r2SCAN+rVV10 predicts that Ag3PTe4 (Pmn21) has an E_form of 0.04 eV per atom.
r²SCAN gives ZrNb2N (P4/nmm) an E_form of -0.97 eV per atom.
r²SCAN gives TaRe2B (Cmcm) an E_form of -0.47 eV per atom.
HSE06 predicts that Sb4B2O9 (Pmmn) has an E_form of -1.68 eV per atom.
r2SCAN+rVV10 predicts that RuRh3In4 (Im-3m) has an E_form of -0.44 eV per atom.
r2SCAN+rVV10 predicts that Se11S (C2) has an E_form of 0.01 eV per atom.
r²SCAN gives α-BIBO an E_form of -2.29 eV per atom.
r²SCAN predicts that TiMoRuTe (P4/nmm) has an E_form of -0.13 eV per atom.
PBEsol gives HgTaO3 (P41212) an E_form of -2.12 eV per atom.
r²SCAN gives LiSc3C (Pm-3m) an E_form of -0.22 eV per atom.
r²SCAN predicts that Y3HfInAlSi4 (Pm) has an E_form of -0.66 eV per atom.
r²SCAN predicts that Cd7Ga3Sb3S7 (Pmm2) has an E_form of -0.62 eV per atom.
r2SCAN+rVV10 predicts that Ag2HgSnTe3S (Cm) has an E_form of -0.17 eV per atom.
HSEsol gives Al3SiBC2 (R3m) an E_form of -0.07 eV per atom.
r²SCAN predicts that In2Ga4O9 (P-3c1) has an E_form of -1.95 eV per atom.
r2SCAN+rVV10 predicts that ScPd2Au (P4/mmm) has an E_form of -0.87 eV per atom.
vdW-DF-cx gives Na5Ca2LaN2 (P3m1) an E_form of -0.52 eV per atom.
r2SCAN+rVV10 predicts that Cs7O2I3 (Cmmm) has an E_form of -1.50 eV per atom.
r²SCAN gives zinc polonide (F-43m) an E_form of -0.32 eV per atom.
r²SCAN predicts that aluminum(III) oxide (Cmcm) has an E_form of -3.25 eV per atom. As measured, Al2O3 (corundum, R-3c) has a formation enthalpy of -1675.7 kJ/mol (single crystal, 298.15 K, combustion calorimetry).
r²SCAN predicts that Na5Nd4Si4O16F (I-4) has an E_form of -3.14 eV per atom.
r²SCAN gives Ba(O2)3 (C2/c) an E_form of -0.83 eV per atom.
r2SCAN+rVV10 predicts that In4ZrTiSe10 (P1) has an E_form of -0.89 eV per atom.
r²SCAN gives Hg3FeO6 (P-1) an E_form of -0.60 eV per atom.